Calculated properties

| formula | case | theory | calculated E_gap [eV] |
|---|---|---|---|
| Ba2LaO3 | (001) film, about 12 Å thick (on the ordered crystal's own axes), with Sr for the outermost Ba | DFT (LDA) | 0.00 |